Calculated properties

| Crystal | Symmetry | Case | Theory | Calculated width of the largest electronic gap close to EF [eV] | Calculated energy separation between the highest filled and lowest empty states [eV] | experimental value |
|---|---|---|---|---|---|---|
| zinc-blende ZnS | F-43m, #216 | S-site P, 12.5% P | DFT-PBEsol | 1.725 | 0.000 | undoped ZnS (sphalerite, F-43m): band gap 3.54 eV (298 K) |